Calculated properties

Q: What does HSE give for the Au–N complex (Au_Si–N_Si) in diamond cubic Si (charge 0, spin 1, about C3v symmetry, nucleus: Si with 4 Si at 2.35 to 2.36 Å, 7.7 Å from the atom with the most spin, mean of 6 alike) (remark: the ground state is unsure; the isotropic part lacks core polarization)?
A: The principal ²⁹Si hyperfine value (smallest in size) is -2.75 MHz, the principal ²⁹Si hyperfine value (middle in size) is -2.86 MHz and the principal ²⁹Si hyperfine value (largest in size) is -5.94 MHz.